{"formula": "LiSc3O3", "sg": "Pm-3m, cubic", "xc": "r2SCAN meta-GGA", "shear elastic modulus [GPa]": 45, "Young's modulus [GPa]": 122}
{"formula": "Sc6HfZr6TaN16", "sg": "R-3m, rhombohedral", "xc": "r2SCAN meta-GGA", "bulk elastic modulus [GPa]": 213}
{"formula": "Sc2WO6", "sg": "P4_2/mnm, tetragonal", "xc": "HSE06 hybrid DFT", "computed lowest direct bandgap [eV]": 3.95}
{"formula": "CsAu4", "sg": "P-6m2, hexagonal", "xc": "r2SCAN meta-GGA", "width of the photon-energy interval showing hyperbolic behaviour [eV]": 1.35, "chroma C*": 4, "lightness L*": 75, "redness (a*)": 3, "yellowness (b*)": 2, "plasma energy (minimum over polarisation directions) [eV]": 1.62}
{"formula": "BiGeTe3", "sg": "R-3, rhombohedral", "case": "temperature: 600, bands: hse06, carriers: holes, doping: 19", "xc": "strained cells' levels (r²SCAN, without spin-orbit coupling)", "hole deformation potential Ξ_h [eV]": 2.6}
{"formula": "ZnAl2O4", "sg": "Fd-3m, cubic", "case": "temperature: 300", "experiment": "thermal conductivity = 27.3 W/(m K) (ceramic, 97.0% dense, xenon flash)", "xc": "Boltzmann equation in PET-MAD, on a structure that the potential relaxed and DFT didn't", "mean lattice thermal conductivity κ_L at 300 K (BTE, machine learning potential) [W m-1 K-1]": 25.83, "highest principal lattice thermal conductivity at 300 K from the Peierls–Boltzmann equation with a machine-learned force field [W m-1 K-1]": 25.83, "lowest directional lattice thermal conductivity at 300 K from the Boltzmann transport equation with a machine-learning interatomic potential [W m-1 K-1]": 25.83, "lattice thermal conductivity anisotropy ratio κ_max/κ_min at 300 K (BTE, machine-learned potential)": 1.00, "directionally averaged lattice thermal conductivity κ_L of the isotopically pure crystal at 300 K from the phonon BTE with an ML potential [W m-1 K-1]": 26.61, "average phonon broadening relative to mode frequency at 300 K from the BTE with a machine-learning force field [%]": 0.85}
{"formula": "Na3Al3Te2O12", "sg": "Ia-3d, cubic", "xc": "r2SCAN meta-GGA", "mass per unit volume [g cm⁻³]": 4.37, "cohesive energy (E_coh) [eV atom⁻¹]": 4.84}
{"formula": "Sr3Bi2O", "sg": "Pbam, orthorhombic", "case": "(110) face", "xc": "r²SCAN+rVV10", "surface energy σ [J/m^2]": 0.7}
{"formula": "BaAu", "sg": "Cmcm, orthorhombic", "xc": "anisotropic Eliashberg theory in r²SCAN", "superconducting transition temperature from anisotropic Eliashberg theory with the r2SCAN functional [K]": 0.1}
{"formula": "Lu2O2(O2)", "sg": "C2/m, monoclinic", "xc": "r2SCAN meta-GGA", "net magnetic moment μ [μ_B/atom]": 0.0}
{"formula": "Ge2N3H", "sg": "P-3", "xc": "r2SCAN meta-GGA", "signed distance to the hull of all other phases (positive above) [meV atom⁻¹]": 36}
{"formula": "LiAl", "sg": "Pmma", "case": "spin-orbit: if heavy", "xc": "linear response in r²SCAN", "electron-phonon coupling strength": 0.26}
{"formula": "Ba3(AsO4)2", "sg": "R-3m, rhombohedral", "xc": "HSE06 hybrid DFT", "net magnetic moment μ [μ_B/atom]": 0.0}
{"formula": "SrOs2B2", "sg": "Fddd, orthorhombic", "xc": "r2SCAN meta-GGA", "heat of formation [eV atom⁻¹]": -0.2}
{"formula": "SrBe3O4", "sg": "P-62c, hexagonal", "case": "(10-10) face", "xc": "r2SCAN meta-GGA", "surface energy σ [J/m^2]": 1.3}
{"formula": "cinnabar (HgS)", "xc": "r2SCAN meta-GGA", "shear elastic modulus [GPa]": 11, "Young's modulus [GPa]": 28}
{"formula": "MgGa4Al7Nb3O24", "sg": "Cm, monoclinic", "xc": "r2SCAN meta-GGA", "bulk elastic modulus [GPa]": 170}
{"formula": "MoO3", "sg": "R3c, rhombohedral", "experiment": "MoO3 (molybdite, Pnma): formation enthalpy = -1.931 eV/atom (298 K)", "xc": "r²SCAN+U", "heat of formation [eV atom⁻¹]": -1.9}
{"formula": "RaAu", "sg": "Pm-3m, cubic", "xc": "linear response in r²SCAN", "electron-phonon mass enhancement parameter λ at the r2SCAN level": 0.58}
{"formula": "Rb2TeS2", "sg": "Cmc2_1, orthorhombic", "xc": "r²SCAN+rVV10", "heat of formation [eV atom⁻¹]": -1.0}
{"formula": "MgSn4Te5", "sg": "I4/m, tetragonal", "xc": "evGW0", "computed energy gap [eV]": 0.4}
{"formula": "BeGa2O4", "sg": "I-42d, tetragonal", "xc": "HSEsol", "net magnetic moment μ [μ_B/atom]": 0.0}
{"formula": "ZnGeAs2", "sg": "Pbam, orthorhombic", "xc": "r²SCAN+rVV10", "net magnetic moment μ [μ_B/atom]": 0.0}
{"formula": "Ti5Ge2N8", "sg": "R-3m, rhombohedral", "case": "(0001) face", "xc": "r2SCAN meta-GGA", "surface energy σ [J/m^2]": 0.1}